DFT results

In4GaAs5 [I-4]; PET-OMat-S (machine-learned potential); mean atomic volume: 28.4 Å^3/atom
Cr8Sn [I4/mmm]; PET-OMat-S (machine-learned potential); mean atomic volume: 12.8 Å^3/atom